Computed values

[r2SCAN+rVV10] triclinic AuAsSe4 [#2]: conduction-band effective mass = 0.67 m₀
[r²SCAN] orthorhombic Ag3S2 [#43]: 4d-projected local density of states at the Fermi level per eV per silver atom = 0.22, 3p-projected local density of states at the Fermi level per eV per sulfur atom = 0.75